Calculated properties

* Li3PSe4 (space group I-42m): HSE volume 23.0 Å3/atom
* Ti2ZnN (space group P63/mmc), +2% biaxial strain in the (0001) plane: PET-MAD-S 1.6 (machine-learned potential) volume 13.2 Å3/atom
* stannite Cu$_{2}$HgGeTe$_{4}$ (space group I$\bar{4}$2m): DFT-LDA volume 27.4 Å3/atom
* cubic CdHfF$_{6}$ (space group Fm$\bar{3}$m): GGA-PBEsol volume 18.7 Å3/atom
* Ti2BiSbAs2 (space group Cm): r²SCAN+rVV10 volume 19.7 Å3/atom
* tetragonal CrRh$_{4}$ (space group I4/m), +1% uniaxial strain along [100]: SevenNet-0 (machine-learned potential) volume 13.8 Å3/atom
* trigonal Hf$_{2}$SnS$_{6}$ (space group P$\bar{3}$m1), at 1 GPa: r²SCAN+D3(BJ)+SOC volume 21.9 Å3/atom
* Sn3SiGe (space group R3m): optB88-vdW volume 30.6 Å3/atom